With rev-vdW-DF2//r²SCAN+rVV10, we obtain for the reaction N-H* + RuO4 → N-RuO3(OH)* (with one of the surface's N pulled off it and onto the Ru in the product's settled form) on monoclinic HfO₂(001) after amination to coverages of 3.8 nm⁻² bridging NH₂ and 3.8 nm⁻² bridging OH (1.06 nm² surface unit cell) (remark: r2SCAN+rVV10 missed its lab check on barriers; includes a rearrangement of the surface; the slab has a lower form) an activation energy from the adsorbed state of 1.58 eV.
With transition-state theory on optB88-vdW//r²SCAN+rVV10, we obtain for the reaction RuO4 → RuO3* + O* at a full inhibitor layer of 1,2,4-triazole (bound by triazole → C2H2N3* + ½ H2; 5.6 per nm²) on TiN(100) (clean surface) (at a gas pressure of 10 Pa, in a 1.78 nm² simulation cell) (remark: not checked against measurements; from a constrained structure, not a true saddle; the top may be a constrained point on the way into the layer; with estimated vibrations) a lg(r_net / s⁻¹) per site, competing pathways excluded, T = 350 °C of -8.3.
Calculations on ZrCl4 adsorbed on a full inhibitor layer of aniline (bound by aniline → C6H6N* + ½ H2; 2.7 per nm²), less one molecule per cell, on bare W(110) (1.48 nm² cell) with r²SCAN+rVV10 yield a shortest adsorbate–surface Cl–W distance (Cl of the adsorbate, W of the surface) of 2.53 angstrom, a shortest adsorbate–surface Zr–W distance (Zr of the adsorbate, W of the surface) of 2.80 angstrom, an elevation of the precursor's Zr above the highest non-hydrogen atom of the undisturbed layer of 0.2 angstrom and a total Bader charge of the adsorbed molecule of -0.85 e.
With ωB97M-V//r²SCAN+rVV10, we obtain for the reaction O-H* + Ru(acac)2(CO)2 → O-Ru(acac)(CO)2* + Hacac (Ru(acac)2(CO)2 = bis(acetylacetonato)dicarbonylruthenium) at a full inhibitor layer of acetic acid (bound by AcOH + OH* → C2H3O2* + H2O; 0.7 per nm²) on methylated amorphous SiO₂ with 2.8 Si-CH₃/nm² and 1.4 OH/nm² (model of SiOCH) (1.45 nm² surface unit cell) (remark: not checked against measurements; one patch of a glass that a learned potential made; the slab may have a lower form) a reaction energy before product desorption, relative to the separated reactants of 0.40 eV and a net reaction energy with reactants and products at infinite separation of 1.44 eV.